DFT results

According to DFT-HSE06, the (100) surface of TaVO5 (P4/n) (3.4 Å film) (remark: doubtful: the cell's symmetry or starting geometry may have kept it from a lower structure) has a calculated bandgap energy of 1.79 eV.

According to DFT-PBEsol, Ti substituting for Ga in D03 Fe3Ga (Fm-3m) (1 in 8) (remark: doubtful) has a density of electronic states g(E) within roughly 0.4 eV on either side of the Fermi level of 0.951 states/eV per atom, a spin polarisation of the electronic states near the Fermi level of -23.47 %, a cell spin magnetic moment of 46.12 μ_B and a largest local magnetic moment (spin contribution) of 2.479 μ_B.

According to vdW-DF-cx, a (10-10) film of MgY3N (about 8 Å thick ({211} on the underlying cubic axes), with Lu for the outermost Y) has a calculated bandgap energy of 0.00 eV.

According to optB88-vdW, tetragonal Hf3Ge2 (1 0 1) (P4/mbm, tetragonal) (9.7 Å thick film) has a work function Φ of 3.87 eV.

According to PET-OMAD-S (machine-learned potential), TaWMo2Ge4Si4 (Imm2) has a VRH shear modulus G of 136.6 GPa, a Young's modulus E in the Hill approximation of 328.0 GPa, a maximum phonon frequency at Γ (simulation cell) of 356.7 1/cm, an energy relative to the composition-weighted average of WMoGe2Si2 and TaMoGe2Si2 in their Amm2 forms of -1.202 meV/atom, an isotropic Poisson ratio (VRH) of 0.201 and a longitudinal sound velocity v_l (polycrystalline) of 6.278 km/s.

At the DFT-r2SCAN level, L12 trinickel silicide shows an isotropic Poisson ratio (VRH) of 0.287, a longitudinal sound velocity v_l (polycrystalline) of 6.958 km/s, a S-wave velocity of the polycrystalline material of 3.805 km/s and a θ_D from the mean sound velocity of 578.6 K.

At the PET-OMat-S (machine-learned potential) level, hexagonal ZrRhAs (10-10) (P-62m, hexagonal) (22.9 Å thick film) shows a surface energy σ of 1.71 J m⁻².

At the PET-OMat-S (machine-learned potential) level, a neutral P monovacancy (V_P) (site 3 of 4) in monoclinic GaAlB2P4 (Cm, monoclinic) (relative to the pure elements, supercell of 32 atoms) shows a ΔE_f of 3.83 eV.

According to DFT-r2SCAN, tetragonal Fe8Zn (1 0 0) (I4/mmm, tetragonal) (8.4 Å thick film) has a mean nearest-neighbour distance of 2.435 Å, a slab thickness d between the centres of the outermost atoms of 7.069 Å and a minimum interatomic distance of 2.382 Å.

According to PET-OMat-S (machine-learned potential), monoclinic Li2BaSiSSe3 (Cm, monoclinic) has a bulk elastic modulus of 35 GPa.

According to PET-MAD-S 1.6 (machine-learned potential), a neutral Pt monovacancy (V_Pt) in tetragonal Pt2CuGa (I4/mmm, tetragonal) (relative to the pure elements, supercell of 32 atoms) has a ΔE_f of 1.52 eV.

At the DFT-r2SCAN level, hexagonal ScPtNiGa (11-20) (P-6m2, hexagonal) (4.1 Å thick film) shows a density of electronic states g(E) within roughly 0.2 eV on either side of the Fermi level of 0.598 states/eV per atom.